Simulation summary

r2SCAN+rVV10 run on PtGeS4 (space group C2/m) (remark: without LO-TO splitting) finished: maximum zone-center phonon frequency (no LO-TO splitting) = 368 cm-1
DFT (r2SCAN) run on rubidium lanthanum tungstate (space group C2/m, No. 12) finished: W–O nearest-neighbor distance = 1.77 angstrom, La–O nearest-neighbor distance = 2.47 angstrom, Rb–O nearest-neighbor distance = 2.68 angstrom